Computed values

| Compound | Space group | Case | Method | Result |
|---|---|---|---|---|
| Cu5Ag | P4/mmm | - | r2SCAN meta-GGA | net magnetization 0.00 μB/atom |
| monoclinic AsSe2 | C2 | - | r²SCANh | static dielectric constant 8.7 |
| Mn2GaPaO6 | R3 | - | derived from displacements and Berry phases for the dielectric response (r²SCAN) | average frequency of the IR-active modes 224 cm^-1 |
| cubic copper cobalt sulfide (CuCo2S4) | Fd-3m | wavelength: 248, thickness: 10 | r2SCAN meta-GGA | absolute reflectance anisotropy between polarizations at 248 nm 0 points |
| WPt5P | P4/mmm | - | r2SCAN meta-GGA | ρ 18.39 g/cc; energy above the convex hull of competing phases 160 meV per atom; E_coh per atom 5.89 eV per atom; total density of states (TDOS) at EF 0.73 per eV per atom |
| Zn3ScMo2O8 | P-1 | - | r²SCAN+U | net magnetization 0.00 μB/atom |
| monoclinic tin hexaselenohypodiphosphate (Sn2P2Se6) | P21/c | - | perturbation theory (r²SCAN) | ε∞ used in AMSET 10.0 |
| triclinic CdGePSbSn(01-2) slab | P1 | - | r2SCAN meta-GGA | surface energy σ 0.45 J m-2 |
| gamma-elemental gallium | - | - | r2SCAN meta-GGA | formation energy 0.08 eV per atom |
| tetragonal NdNiPt2Si | P4mm | - | r2SCAN meta-GGA | bulk modulus 164 GPa |
| hexagonal MgOSc2 | P63/mmc | - | isotropic Eliashberg theory in r²SCAN | r2SCAN superconducting transition temperature from isotropic Eliashberg theory 0.0 K |
| hexagonal Al3Ge2Lu3Pt | P-62m | - | r2SCAN meta-GGA | bulk modulus 106 GPa |